First-principles data

Calculations on a (11-20)-oriented ordered In0.4Al0.6P0.8Sb0.2 surface (R3m) (slab thickness = 4.1 Å) with sX-LDA yield an electron affinity χ of 3.75 eV.
Calculations on a (110)-oriented KNa2Sb surface (Fm-3m) (slab thickness = 10.9 Å) with GGA-PBEsol yield an electron affinity χ of 2.68 eV. As measured, KNa2Sb (Fm-3m) has an electron affinity of 1 eV.
With MACE-MPA-0 (machine-learned potential), we obtain for SrRhPdP2 (I-4m2) (remark: without LO-TO splitting) a highest-frequency Γ mode without LO–TO splitting of 297 cm^-1.
With PET-OMat-S (machine-learned potential), we obtain for SrLaCoH6 (F-43m) an average volume per atom of 11.1 Å³/atom.
Calculations on a (110)-oriented rock-salt AmP surface (slab thickness = 10.0 Å) with PBEsol+SOC yield a workfunction of 3.25 eV.
With HISS, we obtain for the (010) surface of LiVF6 (C2/m) (10.8 Å film) a computed min. direct gap of 5.417 eV.
Calculations on a neutral S-on-Sn antisite in ZrSnS2Te2 (P-3m1) (24-atom cell, from the pure elements) with rev-vdW-DF2 yield a formation energy of 0.56 eV.
With r²SCAN, we obtain for Fe2NiPt4In (Fmmm) a density of states N(E) averaged over approximately EF ± 0.4 eV of 0.573 states/eV per atom, a spin polarisation near the Fermi level of -49.75 %, a max. atomic spin moment ms of 3.394 μ_B and an excess enthalpy over a mechanical mixture of Pmmm Fe3Pt4In and Pmmm Ni3Pt4In of -35.06 meV atom⁻¹.
With GGA-PBEsol, we obtain for BaMn2Sn2 (I4/mmm) a density of states N(E) averaged over approximately EF ± 0.4 eV of 0.503 states/eV per atom and a max. atomic spin moment ms of 3.604 μ_B.
Calculations on a (001)-oriented ordered KTe0.5Se1.5 surface (P2_1/c) (slab thickness = 12.5 Å) with GAM yield a VBM depth below vacuum of 5.13 eV.
With GGA-PBEsol, we obtain for a (100)-oriented Ca3Zn surface (Pnma) (slab thickness = 3.9 Å) a workfunction of 2.46 eV.
Calculations on MgAu8Ga2 (C2/m) with GGA-PBEsol yield a Debye temperature (elastic) of 170.4 K.
With HISS, we obtain for a (11-20)-oriented LiBaP surface (P-6m2) (slab thickness = 17.5 Å) a computed min. direct gap of 1.367 eV.
With r²SCAN+D3(BJ)-ATM+SOC, we obtain for the neutral Va(Cu) defect (site 2 of 7) in Cu14ZnGe (Amm2) (simulation box of 48 atoms) a density of states N(E) averaged over approximately EF ± 0.4 eV of 0.301 states/eV per atom.
With rMS-RPBEl, we obtain for the Co(Ni) defect in VNi (P4/nmm) (1 in every 16 substituted) (remark: doubtful: it includes the strain energy of another functional's geometry) a substitution energy E_sub of 0.17 eV.
With HSEsol, we obtain for a (100)-oriented IrRhCo2 surface (I-4m2) (slab thickness = 7.2 Å) a workfunction of 4.60 eV.
Calculations on a two-dimensional crystal of H2CoO2 (P-3m1) (1 ML) with LDA yield a density of states N(E) averaged over approximately EF ± 0.2 eV of 0.843 states/eV per atom, a spin polarisation near the Fermi level of -99.69 % and a max. atomic spin moment ms of 2.520 μ_B.
With HSE12s, we obtain for Ca2Ti2SnO8 (C2/m) a computed band gap Eg of 5.04 eV.
With GGA-PBEsol, we obtain for a (11-20)-oriented ScSH surface (P-6m2) (slab thickness = 8.7 Å) a VBM depth below vacuum of 4.98 eV.
With rev-vdW-DF2, we obtain for a (111)-oriented Zr2Ir6B surface (Fm-3m) (slab thickness = 18.6 Å) a density of states N(E) averaged over approximately EF ± 0.2 eV of 0.421 states/eV per atom.
With r²SCAN, we obtain for the Bi(Mn) defect in MnCo2Sn (Fm-3m) (1 in every 8 substituted) a density of states N(E) averaged over approximately EF ± 0.4 eV of 0.465 states/eV per atom, a spin polarisation near the Fermi level of 3.92 %, a net spin magnetisation per cell of 39.4 μ_B and a max. atomic spin moment ms of 3.594 μ_B.
Calculations on the Pt(Au) defect in Mg2Y3Au2AgIn (Cm) (1 in every 6 substituted) with OFR2 yield a density of states N(E) averaged over approximately EF ± 0.4 eV of 0.664 states/eV per atom.
Calculations on the neutral Va(In) defect (next to 1 Al, 4 In and 7 Mg) in Mg5In6Al (Immm) (simulation box of 36 atoms) with r²SCAN yield an avg. 1NN radial relaxation around the defect (+ outward, − inward) of -0.065 Å and a greatest distance moved by any host atom of 0.150 Å.
Calculations on a (100)-oriented Sr2Ag2In surface (C2/c) (slab thickness = 10.2 Å) with HSE yield a computed band gap Eg of 0.00 eV.